Calculated properties

Compound & System & Functional & Remark & Activation energy from the adsorbed state [eV] & TS energy relative to separated reactants [eV] & Reverse activation barrier relative to the adsorbed products [eV] & Maximum energy climb along the path through desorption, from any state to a later one [eV] \\
\hline
amorphous SiO$_2$ (4.1 F nm⁻²) & ligand transfer F* + SiHCl(CH3)2 → H* + SiFCl(CH3)2, which hands H to a top Si atom (originally bonded to 3 O and 1 F), 1.45 nm² cell & ωB97M-V//r2SCAN+rVV10 with a CCSD(T) cluster correction & r2SCAN+rVV10 missed its lab check on barriers; one patch of a glass that a learned potential made; the surface is metastable, as it has a lower form & 2.06 & 1.57 & 1.99 & 2.06 \\